Calculated properties

[PBEsol] N diffusion along the coincidence interface of Ru(0001) with N-terminated TiN(111), matched at 16:13 surface cells, rotated by 13.9°, TiN strained by 0.3% and 0.3% (remark: the same calculation in r2SCAN missed its lab check; an idealized interface): energy penalty for substitutional occupancy by N relative to its most stable state there = 0.54 eV
[RPBE] lattice diffusion of N in fcc Cu (remark: the same calculation in r2SCAN missed its lab check): energy penalty for substitutional occupancy by N relative to its most stable state there = 0.69 eV, relative energy of interstitial N, referenced to the most stable N state there = 0.00 eV